Calculated properties

| crystal | symmetry | case | functional | remark | result |
|---|---|---|---|---|---|
| MgCdZnO3 | C2/m | neutral cadmium-on-zinc antisite defect, supercell size: 36 atoms | HSE06 | - | mean outward shift of the defect site's first shell of neighbours 0.094 Å; largest shift of a host atom 0.122 Å |
| (001)-oriented K2RuBr6 surface | C2/m | d_slab = 11.8 Å | r2SCAN+D3(BJ) | - | net moment 0.2 μB/atom |
| NaBa3Nb2O9 | P-3m1 | fluorine substituting for oxygen (next to 2 Nb), 1 in every 18 substituted | r²SCAN | - | density of states within about 0.4 eV of the Fermi level 0.432 states/eV per atom |
| (010)-oriented Ti3Ru surface | Immm | d_slab = 8.9 Å | rMS-RPBEl | - | work function 4.4 eV |
| Hf2Zr2NbN5 | I4mm | (110) surface, 6.7 Å film | r²SCAN | - | work function 2.2 eV |
| Mg2Ir3Zn3 | Amm2 | neutral interstitial nitrogen, 24 atoms per supercell, pure elements as reference | BLYP | doubtful: it includes the strain energy of another functional's geometry | defect formation energy 1.3 eV |
| NbFeSe2 | P21/c | ruthenium substituting for iron, 1 in every 8 substituted | HSEsol | - | net spin moment of the cell 15.22 μB; largest spin moment on one atom 3.174 μB |
| ZrV7C4S4 | Cmc21 | well-separated dopants | r2SCAN+D3(BJ)-ATM | - | density of states within about 0.4 eV of the Fermi level 0.648 states/eV per atom; interaction energy of the pair (negative for attraction) -0.042 eV |
| ordered W0.5Mo0.5S2 | Cmm2 | 2D form, N = 2 layers | HSEsol | - | ionization energy 5.9 eV |
| Ga2S2Te | I41md | bromine substituting for tellurium, 1 in every 6 substituted | PBEsol | doubtful | net spin moment of the cell 0.108 μB; largest spin moment on one atom 0.013 μB |
| 4H-silver | - | tin at a substitutional site (site 1 of 2), 1 in every 36 substituted | mBEEF | doubtful | density of states within about 0.4 eV of the Fermi level 0.251 states/eV per atom |
| ordered Rb0.5Li0.5Br | P4/nmm | - | PBEsol+D3(BJ) | doubtful | hole mass (harmonic mean over directions) 0.833 m_e |
| Pd7ZnAs2Te2 | I4/mmm | Bi substituting for As, 1 in 4 | r2SCAN+rVV10+SOC | - | density of states within about 0.4 eV of the Fermi level 0.406 states/eV per atom |
| (001)-oriented InHBr surface | C2/m | d_slab = 13.4 Å | r²SCAN | - | ionization energy 5.6 eV |
| Nb3Ru | - | (010) film, about 9 Å thick ({110} on the underlying cubic axes), with Mo for the outermost Nb | r²SCAN | - | work function 4.5 eV |
| AgAl6 | R-3m | lithium substituting for silver, 1 in every 4 substituted | r2SCAN+SOC | - | substitution energy -0.4 eV |